| compound | system | theory | remark | solute energy at the most stable free-surface site on either side of the fracture, relative to substitutional solution in bulk Ru (negative = segregates) [eV] |
|---|---|---|---|---|
| Sn at the Σ7 (21-30)[0001] symmetric tilt grain boundary in hcp Ru | one solute atom per 0.61 nm² | r2SCAN | not checked against measurements; the host has moments that may be an artifact | -2.92 |